We ran HSE06 on r2SCAN geometries on a Zn atom (bonded to 4 O; 3.47 Å from the defect) at an O vacancy holding one H (charge +1; as H on metal; the missing O was bonded to 1 Ga and 3 Zn; nearest metals Zn at 1.7 Å, Zn at 2.1 Å, Ga at 2.7 Å, Zn at 2.7 Å and Ga at 3.5 Å) in a-InGaZnO (In:Ga:Zn = 1:3:6) (remark: such values missed their lab check; a learned potential made the glass) and found that its ⁶⁷Zn NMR quadrupolar coupling parameter C_Q is 18.8 MHz.

When a Zn atom (bonded to 4 O; 2.92 Å from the defect) at an O vacancy (charge 0; the missing O was bonded to 4 Zn; nearest metals Zn at 1.5 Å, Zn at 1.7 Å, Zn at 2.4 Å, Zn at 2.9 Å and Zn at 3.0 Å) in amorphous Ga-Zn oxide (Ga:Zn = 1:5) is calculated with LAK on r2SCAN geometries (remark: such values missed their lab check; a learned potential made the glass; includes a lasting rearrangement of the glass; the sign means little, as η is near 1), the ⁶⁷Zn NMR quadrupolar coupling parameter C_Q is 44.6 MHz.

We ran LAK on r2SCAN geometries on a Zn atom (bonded to 4 O and 1 H; to 4 O without the defect; 1.82 Å from the defect) at interstitial H (charge -1; as H on metal; nearest metals Zn at 1.6 Å, Zn at 1.8 Å, Ga at 2.9 Å, Zn at 3.2 Å and Zn at 3.3 Å) in non-crystalline Ga-Zn oxide of metal composition Ga:Zn = 1:1 (remark: such values missed their lab check; a learned potential made the glass; usually not the lowest form at this charge) and found that its ⁶⁷Zn NMR quadrupolar coupling parameter C_Q is 7.7 MHz.

When a Zn atom (bonded to 4 O; 3.91 Å from the defect) at an O vacancy holding two H (charge 0; as two H on metals; the missing O was bonded to 1 In and 3 Zn; nearest metals Zn at 1.9 Å, Zn at 2.0 Å, In at 2.1 Å, Zn at 2.7 Å and Zn at 2.9 Å) in non-crystalline In-Zn oxide of metal composition In:Zn = 1:2 is calculated with HSE06 on r2SCAN geometries (remark: such values missed their lab check; a learned potential made the glass), the ⁶⁷Zn NMR quadrupolar coupling parameter C_Q is 26.9 MHz.

When a Zn atom (bonded to 4 O; 3.84 Å from the defect) at interstitial H (charge +1; as a hydroxyl; nearest metals Zn at 2.4 Å, Zn at 2.4 Å, Zn at 2.5 Å, Zn at 2.8 Å and Zn at 2.8 Å) in non-crystalline In-Zn oxide of metal composition In:Zn = 1:5 is calculated with LAK on r2SCAN geometries (remark: such values missed their lab check; a learned potential made the glass), the ⁶⁷Zn NMR quadrupolar coupling parameter C_Q is -12.1 MHz.

When a Zn atom (bonded to 4 O; 4.00 Å from the defect) at an O vacancy with one H 4.2 Å away (charge -1; as H on metal; the missing O was bonded to 1 In and 3 Zn; the metals nearest to the vacant site are Ga at 1.5 Å, In at 1.8 Å, Zn at 2.5 Å, Zn at 2.6 Å and Zn at 3.3 Å) in amorphous In-Ga-Zn oxide (In:Ga:Zn = 1:1:4) is calculated with LAK on r2SCAN geometries (remark: such values missed their lab check; a learned potential made the glass; metals trap two of the electrons, and in HSE06 such forms are almost never as stable as charge +1), the ⁶⁷Zn NMR quadrupolar coupling parameter C_Q is 16.0 MHz.

When a Zn atom (with a share of the trapped electrons; neighbours O at 1.99, 2.02 and 2.26 Å; nearest metal Ga at 2.41 Å; 2.09 Å from the defect) at an O vacancy (charge 0; the missing O was bonded to 2 Ga and 2 Zn; nearest metals Zn at 2.1 Å, Ga at 2.2 Å, Ga at 2.2 Å, Zn at 2.3 Å and Ga at 3.5 Å) in non-crystalline Ga-Zn oxide of metal composition Ga:Zn = 2:1 is calculated with HSE06 on r2SCAN geometries (remark: such values missed their lab check; a learned potential made the glass), the ⁶⁷Zn NMR quadrupolar coupling parameter C_Q is 23.3 MHz and the asymmetry parameter η of the electric field gradient tensor is 0.31.

We ran r²SCAN on a Zn atom (bonded to 4 O; 3.82 Å from the defect) at an O vacancy (charge 0; the missing O was bonded to 2 In, 1 Ga and 1 Zn; nearest metals In at 1.7 Å, Zn at 1.9 Å, Ga at 2.1 Å, In at 2.7 Å and Zn at 3.7 Å) in amorphous In-Ga-Zn oxide (In:Ga:Zn = 2:1:3) (remark: such values missed their lab check; a learned potential made the glass) and found that its ⁶⁷Zn NMR quadrupolar coupling parameter C_Q is -21.8 MHz and its asymmetry parameter η of the electric field gradient tensor is 0.62.

When a Zn atom (bonded to 5 O at 1.99 to 2.13 Å) in non-crystalline Ga-Zn oxide of metal composition Ga:Zn = 1:2 (undefected host, quenched structure no. 3) is calculated with HSE06 on r2SCAN geometries (remark: such values missed their lab check; a learned potential made the glass), the ⁶⁷Zn NMR quadrupolar coupling parameter C_Q is -10.7 MHz.

When a Zn atom (bonded to 4 O; 2.41 Å from the defect) at an O vacancy with one H 3.7 Å away (charge -1; as H on metal; the missing O was bonded to 4 Zn; the metals nearest to the vacant site are Zn at 1.3 Å, Zn at 1.7 Å, Zn at 1.7 Å, Zn at 2.8 Å and In at 3.3 Å) in non-crystalline In-Zn oxide of metal composition In:Zn = 1:3 is calculated with r²SCAN (remark: such values missed their lab check; a learned potential made the glass; it may ionize in a larger cell; metals trap two of the electrons, and in HSE06 such forms are almost never as stable as charge +1; includes a lasting rearrangement of the glass), the ⁶⁷Zn NMR quadrupolar coupling parameter C_Q is 31.0 MHz and the asymmetry parameter η of the electric field gradient tensor is 0.27.

We ran HSE06 on r2SCAN geometries on a Zn atom (bonded to 4 O; 2.61 Å from the defect) at interstitial H (charge -1; as a hydroxyl; nearest metals In at 2.4 Å, In at 2.5 Å, Zn at 2.6 Å, In at 2.7 Å and In at 2.8 Å) in non-crystalline In-Zn oxide of metal composition In:Zn = 2:1 (remark: such values missed their lab check; a learned potential made the glass; it may ionize in a larger cell; metals trap two of the electrons, and in HSE06 such forms are almost never as stable as charge +1; includes a lasting rearrangement of the glass) and found that its ⁶⁷Zn NMR quadrupolar coupling parameter C_Q is 26.3 MHz.

When a Zn atom (bonded to 4 O; 3.48 Å from the defect) at an O vacancy with one H 2.9 Å away (charge -1; as H on metal; the missing O was bonded to 2 Ga and 1 Zn; the metals nearest to the vacant site are In at 2.1 Å, In at 2.1 Å, Zn at 2.2 Å, Zn at 3.3 Å and Ga at 3.4 Å) in amorphous In-Ga-Zn oxide (In:Ga:Zn = 2:1:2) is calculated with r²SCAN (remark: such values missed their lab check; a learned potential made the glass; it may ionize in a larger cell; metals trap two of the electrons, and in HSE06 such forms are almost never as stable as charge +1; includes a lasting rearrangement of the glass), the ⁶⁷Zn NMR quadrupolar coupling parameter C_Q is 20.7 MHz and the asymmetry parameter η of the electric field gradient tensor is 0.81.